Simulation summary

According to rev-vdW-DF2, GePb₂C₃ (space group P3m1, No. 156) has a density of 8.756 g/cm³, a mean distance to the nearest neighbour of 2.065 Å, a lattice constant a of 3.121 Å, a lattice constant c of 11.76 Å and a mean distance from the Pb site to its first shell of neighbours of 2.324 Å.
At the DFT-LDA level, PtSe (space group P6₃/mmc, No. 194) (remark: doubtful: it includes the strain energy of another functional's geometry) shows an energy relative to the P42/m structure of 148.7 meV/atom.